CsScS2O8 (space group P-3m1)
functional: GGA-PBEsol
frequency of the lowest Γ-point optical mode (negative values denote imaginary frequencies): -64.90 cm^-1
average ε_∞: 2.648
polarization-averaged long-wavelength refractive index: 1.627
extraordinary minus ordinary refractive index: -0.049
experimental value: CsScS2O8 (trigonal, anhydrous alum type, P321): refractive index = 1.56 (single crystal, at 589 nm, in the basal plane)

YIn4GaN6 (space group C2/m)
functional: r²SCAN
m_h* (harmonic average over directions): 0.448 m_0

V2WRh (space group P4/mmm)
functional: HSE
mean atomic volume: 13.9 Å3/atom

SrCaRh4Sn4 (space group Cmmm)
functional: HSE
density of states N(E) averaged over approximately E_F ± 0.2 eV: 0.275 states/eV per atom

Be3SO2 (space group Cmc21)
functional: r²SCAN
calculated bandgap: 6.01 eV

Nb6PdRh (space group Pm-3)
functional: DFT-LDA
density of states N(E) averaged over approximately E_F ± 0.4 eV: 0.973 states/eV per atom
energy of mixing ΔE_mix (reference states: Nb3Rh and Nb3Pd, both in space group Pm-3n): -0.712 meV/atom

Al4NP3 (space group Amm2)
functional: PET-OMat-S+D3(BJ) (machine-learned potential)
remark: without LO-TO splitting
top zone-centre optical mode: 556 cm^-1

CaZn2P (space group Cm), cell parameters taken from CaAu2P
functional: HSE
calculated bandgap: 0.00 eV

Ca5Sb2OTe (space group P4/mmm)
functional: r²SCAN+rVV10
conduction-band effective mass: 0.25 m_0

Ba2ErPO6 (space group Fm-3m), +1.6% uniaxial strain along [110]
functional: HSE
largest on-site spin moment: 2.964 μ_B

Cu2Al2SO3 (space group Cm)
functional: r²SCAN
frequency of the lowest Γ-point optical mode (negative values denote imaginary frequencies): 83.82 cm^-1

Ga7N2P5 (space group R3m)
functional: HISS
calculated bandgap: 0.38 eV

post-perovskite magnesium metagermanate (space group Cmcm)
functional: MACE-MPA-0+D3(BJ) (machine-learned potential)
largest normal-mode wavenumber at the simulation cell's Brillouin-zone center: 718.9 cm^-1

Ca2ZrSnN4 (space group P2/m), at 2 GPa
functional: MACE-MPA-0 (machine-learned potential)
mean atomic volume: 13.3 Å3/atom

Sr2WO5 (space group C2/c), (001) in-plane biaxial strain of -2.4%
functional: r²SCAN
largest normal-mode wavenumber at the simulation cell's Brillouin-zone center: 872.1 cm^-1
energy relative to the unstrained structure: 9.578 meV/atom
⟨σ_∥⟩ (tension positive): -4.556 GPa

Hg4MgSe4Te (space group Imm2)
functional: HSE
mean atomic volume: 30.1 Å3/atom

Sr3CaZn2N3Cl3 (space group Cm)
functional: GGA-PBEsol
density ρ: 4.245 g/cm3
average nearest-neighbour interatomic distance: 2.429 Å
a-axis lattice constant: 6.235 Å
b: 10.79 Å
c lattice constant: 7.110 Å
lattice angle β of the conventional cell: 107.8 °

TiRuFeGe (space group F-43m)
functional: HSE
remark: without LO-TO splitting
top zone-centre optical mode: 286 cm^-1

TaNbP2 (space group Pmm2), +1.5% biaxial strain in the (010) plane, other dimensions held
functional: GGA-PBEsol
remark: without LO-TO splitting
top zone-centre optical mode: 388 cm^-1

CuAs (space group P-3m1)
functional: DFT-LDA
density of states N(E) averaged over approximately E_F ± 0.2 eV: 0.379 states/eV per atom
mean carrier speed at the Fermi energy: 7.480 10⁵ m/s

TiRuW2N4 (space group Pmm2), cell parameters taken from TiNbW2N4
functional: r²SCAN
density of states N(E) averaged over approximately E_F ± 0.2 eV: 0.494 states/eV per atom

W2SiGe (space group P2/m), cell parameters taken from Ti2SiGe
functional: HSE
remark: doubtful: a control may not isolate what it is meant to, or may not be quite as described
density of states N(E) averaged over approximately E_F ± 0.2 eV: 0.661 states/eV per atom
mean carrier speed at the Fermi energy: 5.339 10⁵ m/s

boron sulfide (space group Cmc21)
functional: GGA-PBEsol
remark: without LO-TO splitting
top zone-centre optical mode: 717 cm^-1

RePtMo2S8 (space group P-6m2)
functional: rVV10
calculated bandgap: 0.00 eV

CdIn4P4Se (space group R3m)
functional: optB86b-vdW
m_h* (harmonic average over directions): 0.093 m_0

CaZn3O4 (space group Amm2)
functional: SevenNet-0 (machine-learned potential)
frequency of the lowest Γ-point optical mode (negative values denote imaginary frequencies): 51.03 cm^-1

NaCl-type tin arsenide, P = 2 GPa
functional: PET-OMAD-S (machine-learned potential)
remark: without LO-TO splitting
top zone-centre optical mode: 107 cm^-1

RhPtZnSn (space group Pmmm)
functional: HSE
remark: doubtful
mean carrier speed at the Fermi energy: 10.90 10⁵ m/s

Cu2CdSiSSe3 (space group Cm)
functional: PBE0
calculated direct gap E_g,dir: 2.364 eV

YNi3Ga2 (space group Cmmm)
functional: GGA-PBEsol
frequency of the lowest Γ-point optical mode (negative values denote imaginary frequencies): 93.05 cm^-1
dimensionless electron–phonon coupling λ_el-ph: 0.382
mean free path of electrons at room temperature: 5.826 nm

Pt5Sn (space group P-1)
functional: r²SCAN
density of states N(E) averaged over approximately E_F ± 0.4 eV: 0.748 states/eV per atom
largest normal-mode wavenumber at the simulation cell's Brillouin-zone center: 179.6 cm^-1

Y2Se2Te (space group Immm)
functional: GGA-PBEsol
polarization-averaged long-wavelength refractive index: 2.867